Calculated properties

DFT (PBEsol) predicts that CaGa6 in P4/mmm (remark: without LO-TO splitting) has an ω_max(Γ) of 275 1/cm.

MACE-MPA-0 (machine-learned potential) gives CdZn₃O₄ in P-4m2 (+1% uniaxial strain along [001]) a V/N of 13 Å³ per atom.

SevenNet-0 (machine-learned potential) predicts that K2ScH5 in P4/mmm has a formation energy of -0.3 eV/atom.

HSE06 hybrid DFT gives CsSn₄Bi₃ in P4/mmm a V/N of 37 Å³ per atom.